Calculated properties

ordered Hf0.5Zr0.25Ti0.25Se2 (#164), ε_biax = +1.2% in the (0001) plane; rev-vdW-DF2; volume: 24.6 Å³/atom
RuHfSr2O6 (#87); r²SCAN; density: 7.111 g/cm³; mean distance to the nearest neighbour: 2.124 Å; lattice constant a: 5.643 Å; lattice constant c: 8.078 Å; mean distance from the Hf site to its 6 nearest neighbours: 2.048 Å
ZnBi2SnO6 (R3); SevenNet-0 (machine-learned potential) (remark: without LO-TO splitting); top optical phonon: 584 cm-1
ordered MoS0.5SeTe0.5 (#11), ε_biax = +2.4% in the (001) plane; PBE+D3(BJ); volume: 21.3 Å³/atom